* amorphous gallium-zinc oxide (2:1 Ga:Zn), Ga atom (neighbours O at 1.84, 1.87 and 1.87 Å; H at 1.56 Å; nearest metal Zn at 3.08 Å; 1.56 Å from the defect) at an O vacancy holding one H (charge +1; as H on metal; the missing O was bonded to 2 Ga and 1 Zn; nearest metals Ga at 1.8 Å, Zn at 2.1 Å, Ga at 2.7 Å, Ga at 3.6 Å and Ga at 3.6 Å): LAK on r2SCAN geometries (remark: such values missed their lab check; a learned potential made the glass) C_Q(⁷¹Ga) -19.3 MHz, electric-field-gradient (EFG) asymmetry η 0.26